First-principles data

Calculations on Mg5Se4Te in I4/mmm with DFT-r2SCAN yield a volumetric mass density of 4.333 g/cm³, an avg. NN distance rNN of 2.703 Å, a unit-cell edge length a of 3.950 Å, a lattice constant c of 27.76 Å and a mean distance between the magnesium site and the 6 closest atoms of 2.788 Å.
With DFT-PBEsol, we obtain for W2Ir3Pt3 in P-6m2 a volumetric mass density of 21.59 g/cm³, an avg. NN distance rNN of 2.728 Å, a unit-cell edge length a of 5.525 Å, a lattice constant c of 4.449 Å and a mean distance between the platinum site and the 12 closest atoms of 2.752 Å.